r²SCAN on HSE06 geometries gives interstitial Zn in diamond-cubic Ge (Fd-3m) (at the measured lattice, charge +1, spin 1/2, about Td symmetry, nucleus: Ge with 4 Ge at 2.44 to 2.45 Å, 10.11 Å from the atom with the most spin, mean of 12 alike) (remark: probably depends on the cell's size; the isotropic part lacks core polarization) an isotropic ⁷³Ge hyperfine coupling a of -3.10 MHz and an axial ⁷³Ge hyperfine coupling b (A∥ = a + 2b) of -0.13 MHz.